Calculated properties

## Ga3RhY3Si2 (P-62m)
DFT-PBEsol results
lowest optical phonon at the zone centre (negative if imaginary): 126.3 cm⁻¹
resistivity from phonons at 300 K (in the basal plane): 35.01 μΩ cm
resistivity from phonons at 300 K (along c): 29.76 μΩ cm
electron-phonon coupling constant λ: 0.224
electrons' mean free path at 300 K: 10.57 nm

## Cd2AsI (I-42d), on the lattice of Cd2AsBr
DFT-HSE06 results
lowest optical phonon at the zone centre (negative if imaginary): 22.58 cm⁻¹

## AlIn3SbAs3 (Pmm2), under 2 GPa pressure
DFT (LDA) results
lowest optical phonon at the zone centre (negative if imaginary): 40.04 cm⁻¹

## CuAg2Mg (I4/mmm)
PET-OMAD-S (machine-learned potential) results
lowest optical phonon at the zone centre (negative if imaginary): 93.12 cm⁻¹

## Zn4SeSPo2 (I-4), uniaxial strain ε = +2% along [110]
PET-MAD-S 1.6 (machine-learned potential) results
lowest optical phonon at the zone centre (negative if imaginary): 53.03 cm⁻¹

## SrGeV2O8 (C2/m)
DFT-PBEsol results
lowest optical phonon at the zone centre (negative if imaginary): 44.77 cm⁻¹
mean electronic relative permittivity: 3.850
long-wavelength refractive index (mean over directions): 1.962

## TeAsCl (P3m1)
HSE06+D3 results
lowest optical phonon at the zone centre (negative if imaginary): 87.45 cm⁻¹

## PdTiZr (P4/nmm)
DFT-HSE06 results
lowest optical phonon at the zone centre (negative if imaginary): 81.20 cm⁻¹

## HfZr4 (Immm), -2% biaxial strain in the (010) plane
PET-MAD-S 1.6 (machine-learned potential) results
lowest optical phonon at the zone centre (negative if imaginary): 69.01 cm⁻¹

## Co2CrVTa2 (C2/m)
DFT-PBEsol results
lowest optical phonon at the zone centre (negative if imaginary): 99.05 cm⁻¹

## AlZr2Y (P4/mmm)
SevenNet-l3i5 (machine-learned potential) results
lowest optical phonon at the zone centre (negative if imaginary): 94.44 cm⁻¹

## K3Li3P2 (R-3m)
DFT-r2SCAN results
lowest optical phonon at the zone centre (negative if imaginary): 66.03 cm⁻¹
mean electronic relative permittivity: 5.019
long-wavelength refractive index (mean over directions): 2.240